{"formula": "initially bare Si0.5Ge0.5(100), with buckled dimers (p(2×2)), after adsorbing 6.5 O per nm²", "case": "1.23 nm² cell", "xc": "r2SCAN+rVV10", "remark": "a rebuilt layer, which a real surface needn't reach; one random arrangement of the alloy", "average Bader charge, before surface modification, on surface Si atoms that receive 1 added O [e]": 0.10, "avg. Bader partial charge, surface Si carrying 1 added O, after modification [e]": 0.97, "⟨d⟩ before modification (intact back bonds to Ge and Si, surface Si receiving 1 added O) [Å]": 2.382, "average length of intact back bonds to Ge and Si after modification, for surface Si bonded to 1 added O [Å]": 2.448}
{"formula": "bixbyite-type Y₂O₃(111) prefluorinated with 3.1 F/nm² in bridge sites, after uptake of 4.1 HF/nm²", "case": "simulation cell with a 1.94 nm² cross-section parallel to the surface", "xc": "r2SCAN+rVV10", "remark": "a rebuilt layer, which a real surface needn't reach", "average Bader charge, before surface modification, on surface O atoms that receive 1 added H [e]": -1.46, "avg. Bader partial charge, surface O carrying 1 added H, after modification [e]": -1.36, "mean O–Y back-bond length before modification, for back bonds that stay intact, surface O bonded to 1 of the added H [Å]": 2.223, "average backbond length to Y after the modification for surface O bound to 1 of the added H (intact backbonds only) [Å]": 2.453}
{"formula": "GaAs (110) surface, bare before adsorption, with 5.9 × 10¹⁴ Br atoms/cm² adsorbed", "case": "simulation cell with a 1.35 nm² cross-section parallel to the surface", "xc": "r2SCAN+rVV10", "remark": "a rebuilt layer, which a real surface needn't reach", "average Bader charge before modification on lifted surface Ga bonded to 2 added Br [e]": 0.68, "average Bader atomic charge after the modification, for lifted surface Ga bonded to 2 of the added Br [e]": 0.99, "mean interatomic distance r(Ga–As) in the unmodified structure for back bonds that remain intact when surface Ga binds 2 added Br and is lifted [Å]": 2.417, "Ga–As bond length following modification, averaged over the intact back bonds of raised surface Ga bonded to 2 added Br [Å]": 2.503}
{"formula": "reconstructed clean C54-TiSi₂(001) after adsorption of 15.3 F per nm²", "case": "simulation cell with a 1.57 nm² cross-section parallel to the surface", "xc": "r2SCAN+rVV10", "remark": "a rebuilt layer, which a real surface needn't reach", "average Bader charge, before surface modification, on surface Ti atoms that receive 3 added F [e]": 1.25, "avg. Bader partial charge, surface Ti carrying 3 added F, after modification [e]": 1.47, "⟨d⟩ before modification (intact back bonds to Si and Ti, surface Ti receiving 3 added F) [Å]": 2.632, "average length of intact back bonds to Si and Ti after modification, for surface Ti bonded to 3 added F [Å]": 2.603}